{"compound": "Ir1 La1 O7 Y2", "space_group": "Cmcm, No. 63", "method": "HISS", "remark": "doubtful: it includes the strain energy of another functional's geometry", "excess enthalpy over a mechanical mixture of Cmcm La3IrO7 and Cmcm Y3IrO7 [meV per atom]": -29.80}